Calculations on BrCeO3Ti [C2/m] with r²SCAN+U yield an E above hull of 15 meV/atom and a density ρ of 5.06 g/cm³.
Calculations on the barium gallium antimonide Ba4GaSb4 [P42/nmc] with r²SCAN+rVV10 yield an interband ε2 at 0.5 eV of 13, an interband ε2 at 0.75 eV of 4.6, an interband ε2 at 1 eV of 2.6, an interband ε2 at 1.25 eV of 3.5, an interband ε2 at 1.5 eV of 4.1 and an interband ε2 at 2 eV of 6.3.
With DFT-r2SCAN, we obtain for the Ba-Ca-Pt-In compound Ba2CaPt4In3 [P-4m2] a per-atom electron population of the occupied Ba(5p) states of 6.0, an occupied Ba 5p band centre relative to EF of -13.77 eV, a per-atom electron population of the occupied Pt(5d) states of 9.3, an occupied Pt 5d band centre relative to EF of -2.94 eV, a per-atom electron population of the occupied In(5s) states of 1.4 and an occupied In 5s band centre relative to EF of -5.72 eV.
Calculations on the Mg-Pt compound MgPt4 [Imma] with DFT-r2SCAN yield a calculated electronic band gap of 0.00 eV.
With DFT-r2SCAN, we obtain for the scandium titanium nitride ScTi5N6 [C2/m] an elastic constant C44 of 209 GPa, an elastic constant C55 of 208 GPa, an elastic constant C66 of 191 GPa, an elastic constant C15 of -22.3 GPa, an elastic constant C25 of 20.5 GPa and an elastic constant C35 of 1.8 GPa.
Calculations on the Fe-Co-Al compound FeCoAl2 [P4/mmm] with DFT-r2SCAN yield a worst-axis resistivity scaling figure of merit ρ0 × λ of 28.7 ×10⁻¹⁶ Ω m².
With DFT-r2SCAN, we obtain for the scandium hafnium arsenide Sc3Hf5As8 [R-3m] a reflectance dip wavelength of 690 nm and a reflectance at the dip minimum of 32 %.
Calculations on 119Sn Mössbauer spectroscopy of Ca6NSeSn2 [Fm-3m] with r²SCAN+rVV10 yield a Sn isomer shift relative to CaSnO3 or SnO2 of 1.88 mm/s and a quadrupole splitting ΔEQ of Sn of 0.00 mm/s.
Calculations on the La-In-Sn compound La2InSn [Imma] with DFT-r2SCAN yield a DOS at the Fermi level of 0.59 per eV per atom.
With DFT-r2SCAN, we obtain for the potassium iridium osmium oxide K2IrOs3O12 [C2] an atomic volume of 14.3 Å³/atom.
With DFT-r2SCAN, we obtain for V6GaAl2 [P-1] a shortest V–V distance of 2.50 Å, a V–Ga nearest-neighbor distance of 2.59 Å and a V–Al nearest-neighbor distance of 2.60 Å.
With DFT-r2SCAN, we obtain for the ytterbium gold antimonide YbAuSb [P63mc] a DOS at the Fermi level of 0.15 per eV per atom.